First-principles data

crystal; space group; theory; onset of direct absorption at 1 per μm [eV]; computed onset above band gap [eV]; onset of direct absorption at 10 per μm [eV]; direct absorption at 589 nm [per μm]; efficiency of an ideal solar cell 0.5 μm thick by direct absorption [%]
C12H18MoN4O4; Cc, No. 9; r2SCAN+rVV10 shifted to the HSE06 gap; 4.60; 0.00; 4.99; 0.00; 0.0
Ga2SrBr6; R3, No. 146; r2SCAN+rVV10 shifted to the HSE06 gap; 4.23; 0.04; 4.41; 0.00; 0.0